Simulation summary

| crystal | space group | system | functional | remark | result |
|---|---|---|---|---|---|
| AlZr | Cmcm | missing zirconium atom (V$_{Zr}$) | RPBE + dilute-defect thermodynamics with r2SCAN vibrations | the same calculation in r2SCAN missed its lab check on diffusion in compounds | log10 of the equilibrium defect concentration per lattice site at 400 °C in the stoichiometric crystal -19.7; base-10 logarithm of the equilibrium number of defects per lattice site at 400 °C in off-stoichiometric material with 0.2 at.% excess aluminum -16.6; base-10 logarithm of the equilibrium number of defects per lattice site at 400 °C in off-stoichiometric material with 0.2 at.% excess zirconium -22.7 |
| a-InGaZnO$_{4}$ (cooling rate 270 K/ps) | - | O atom (bonded to 3 Ga; to 3 Ga and 1 Zn without the defect; 3.64 Å from the defect) at an O vacancy holding two H (charge 0; as two H on metals; the missing O was bonded to 2 Ga and 1 Zn; nearest metals Zn at 1.8 Å, Ga at 2.0 Å, Ga at 2.2 Å, In at 3.6 Å and Zn at 3.7 Å) | r2SCAN meta-GGA | such values missed their lab check; a learned potential made the glass; includes a lasting rearrangement of the glass | C_Q (e²qQ/h) of ¹⁷O -4.92 MHz; asymmetry parameter η of the electric field gradient tensor 0.58 |
| scandium-doped wurtzite AlN (50% of cation sites) | - | (0001) thin film under 0% biaxial strain, one quasirandom Al$_{24}$Sc$_{24}$N$_{48}$ supercell | r2SCAN+rVV10 | - | unit-cell volume per cation site 23.89 Å³; c/a ratio 1.423; ⟨u⟩ 0.4208; mean in-plane stress (tensile positive) 0.0 GPa |
| Al | Fm$\bar{3}$m | Ru_Al-O_i pair, 108-site supercell, pair separation 4.35 Å, 1 common host neighbor, O coordinated by 4 Al | r2SCAN meta-GGA | - | shortest O-Al interatomic distance 1.86 Å |
| C54 TiSi2 | Fddd | C on Si's site | r2SCAN meta-GGA | not checked against measurements | V$_{rel}$ -6.4 Å³; rate of change of formation energy with (001) in-plane biaxial tensile strain 69 meV/%; strain coefficient of the formation energy for uniaxial stress along [100], tension positive 20 meV/% |
| gas-phase reaction Mo(NtBu)2Cl2 → Mo(NtBu)2Cl + Cl | - | - | a collision-limit estimate on r2SCAN-D4//PBE0-D3(BJ) | not checked against measurements | log₁₀ of the upper-bound high-pressure-limit rate coefficient in s⁻¹ at 200 °C -28.7; log₁₀ of the upper-bound high-pressure-limit rate coefficient in s⁻¹ at 300 °C -20.6; log₁₀ of the upper-bound high-pressure-limit rate coefficient in s⁻¹ at 400 °C -14.9 |
| F interstitial in an electrode/dielectric/electrode stack of (010)-oriented monoclinic HfO$_{2}$ between TiN(001) | - | 9.4×10¹³ defects/cm² in monoclinic HfO$_{2}$, 9.2 Å from the electrode's outermost atomic layer at interface 1 | HSE06 hybrid DFT | one site in one model; the defect moves or rebonds away from this site; includes a wider rearrangement of the stack; only one void was searched; not checked against measurements | defect formation energy at the electrode Fermi level, referenced to F$_{2}$ molecules -3.09 eV |
| CsCl-type AlOs | - | monocrystalline, zero surface specularity, mean over crystallographic orientations | r2SCAN with spin–orbit coupling + a Boltzmann size-effect model | not checked against measurements; its bulk resistivity comes from a calculation that missed its lab check | ρ$_{film}$ (5 nm, 295 K) 13.6 μΩ-cm; ρ$_{film}$ (10 nm, 295 K) 10.7 μΩ-cm; ρ$_{film}$ (20 nm, 295 K) 9.15 μΩ-cm; ρ$_{film}$ (50 nm, 295 K) 8.27 μΩ-cm |
| dissociative attachment of a free electron to ZrBr$_{4}$ (gas phase, products ZrBr$_{3}$⁻ and Br) | - | - | CCSD(T)//ωB97X-D3(BJ) | not checked against measurements; a ground state's spin is unsure | thermochemical threshold E$_{th}$(0 K) 2.71 eV |
| O vacancy near the interface of HfO$_{2}$/SiO$_{2}$ on Si(001) | - | 0.2 Å into the Si from interface 4, the lower (001) face of Si against SiO2, at a site bonded to 2 Si | HSE06 hybrid DFT | one site in one model | total spin moment in charge state -2 0.00 μB; minimum silicon–silicon separation across the vacancy in the -2 charge state 5.69 Å |
| bare TiN(100) | - | reaction [C6H6N]* + WF6 → F* + [C6H6N]WF5 at a full inhibitor layer of aniline (bound by aniline → C6H6N* + ½ H2; 4.5 per nm²), 1.78 nm² cell, gas at 10 Pa | transition-state theory on r2SCAN+rVV10 | not checked against measurements; from a constrained structure, not a true saddle; other bonds change too; the top may be a constrained point on the way into the layer; with estimated vibrations | log10(ν / s⁻¹) of the reaction out of the adsorbed state at 400 °C 12.2; log10 of the first-order rate constant for reaction of the adsorbed species, in s⁻¹, at 400 °C 0.0 |
| the gas-phase dissociative ionization e⁻ + FeI2(CO)4 → FeI(CO)4⁺ + I + 2 e⁻ | - | - | ωB97M-V//ωB97X-D3(BJ) | not checked against measurements; includes a large, rough spin-orbit shift | thermochemical threshold E$_{th}$(0 K) 9.60 eV |
| aqueous cleavage of the Si-Si bond of Si(OSiH3)2(SiH3)-SiH3 (a cluster model of silicon under its native oxide) by F⁻ | - | 3 extra explicit H2O, [etchant] = 1 M, associative pathway | ωB97M-V/C-PCM//B3LYP-D4 | this method missed its lab check; rough, as its top isn't a saddle | Gibbs free energy barrier at 25 °C (largest rise from the reactants or any preceding minimum) 67.9 kJ/mol; log₁₀(k$_{TST}$/s⁻¹) per bond (25 °C, [etchant] = 1 M) 0.9 |
| clean copper (111) surface | - | ordered monolayer of the carboxylic acid C13H23F3O2 (R-COOH → RCOO* + ½ H2, R = 12,12,12-trifluorododecyl), areal density 3.64 nm⁻², 1-molecule supercell | rev-vdW-DF2 | this kind of calculation missed its lab check; such changes were mostly too negative | Φ$_{coated}$ − Φ$_{uncoated}$ -0.17 eV |
| BH$_{3}$* + Cl* → BH$_{2}$* + HCl* on Ir(111) | - | - | r2SCAN+rVV10//rev-vdW-DF2 | the same calculation in rev-vdW-DF2 missed its lab check; only an estimate, as no saddle converged; the top lies below the separated reactants or products | activation barrier with respect to the separately adsorbed reactants 1.32 eV |
| single Mo adatom at a close-packed step on Mo(110) with In in every other edge site | - | - | r2SCAN+rVV10 | this method missed its lab check on metal adatoms; the slab's magnetism may be an artefact; the added element's arrangement is assumed; one such structure, met by chance | free-atom-referenced adsorption energy once the atom has entered or restructured the surface -5.824 eV |
| Pt(CO)2 adsorbed on Si-terminated PtSi(011) (axes b < a < c) | - | - | optB88-vdW//rev-vdW-DF2 | the same calculation in rev-vdW-DF2 missed its lab check | formation energy relative to Pt(s), CH$_{4}$(g), H$_{2}$O(g) and H$_{2}$(g) 2.83 eV |
| gaseous NbCl4 | - | - | PBE0-D3(BJ) | - | Nb-Cl bond distance, center to ligand 2.266 Å; q(Nb) of the central atom, IAO 1.18 e; q(Nb) of the central atom from Bader analysis 2.12 e |
| slab model of the cubic ZrO$_{2}$ (111) surface (Fm-3m, free-standing, 5 cation layers) | - | at +1.5% biaxial strain, bare, held to its symmetry | r2SCAN+rVV10 | not checked against measurements; keeps its phase only while its symmetry is held; the k-mesh can miss a band edge | mean IE of the two faces 7.05 eV; average electron affinity (EA) of the top and bottom surfaces 3.05 eV; computed bandgap energy (counting any surface states) 3.99 eV |
| amorphous SiO2 with 4.1 OH per nm² | - | Cl atom (bonded to Si; accepting an H bond from O; one of 2 alike) of intact adsorbed SiCl2, coverage 0.69 per nm² | PBEsol ΔSCF on r2SCAN+rVV10 geometries | not checked against measurements; one small patch, and a learned potential made the glass; the surface is metastable, as it has a lower form; at best metastable, as a reacted form is lower | Cl 2p3/2 XPS chemical shift referenced to the Cl atom bonded to Si in the free SiCl$_{2}$ molecule -1.30 eV |
| defect-pyrochlore-structured SrSnO$_{3}$ | - | fully relaxed | r2SCAN+rVV10 | not checked against measurements; the defect-pyrochlore cell's phonons weren't tested | energy relative to perovskite 1445.7 meV per formula unit |
| an isolated pair of neutral H and Kr atoms | - | lowest electronic state found, relative to the separate atoms | scalar-relativistic MP2 | not checked against measurements | interatomic potential energy U(r) at r = 1.2 Å 5.002 eV; interatomic potential energy U(r) at r = 1.3 Å 3.739 eV; interatomic potential energy U(r) at r = 1.4 Å 2.825 eV; interatomic potential energy U(r) at r = 1.5 Å 2.147 eV; interatomic potential energy U(r) at r = 1.6 Å 1.637 eV; interatomic potential energy U(r) at r = 1.8 Å 0.956 eV |
| w-AlN:In with In at 25% of cation sites, filling adjacent (0001) cation layers successively | - | Al$_{36}$In$_{12}$N$_{48}$ supercell, cell relaxed to zero stress, no domain walls | HSE06 hybrid DFT | not checked against measurements | elastic modulus C11 333 GPa; elastic modulus C12 122 GPa; elastic modulus C13 105 GPa; elastic modulus C33 372 GPa; elastic modulus C44 86 GPa |
| gaseous Rh(NH2)(OAc)2 | - | name: bis(acetato)(amido)rhodium | ωB97X-D3(BJ) | - | zero point energy (ZPE) 3.571 eV |